First-principles data

Q: What does r2SCAN give for Al at the Σ3 (112)[1-10] symmetric tilt grain boundary (coherent twin) in bcc W (W-site substitution, solute areal density 1.36 nm⁻²)?
A: The minimum Al–W separation is 2.71 Å, the Bader charge on the aluminum solute is 1.55 e and the additional expansion perpendicular to the boundary plane vs. the clean boundary is -0.02 Å.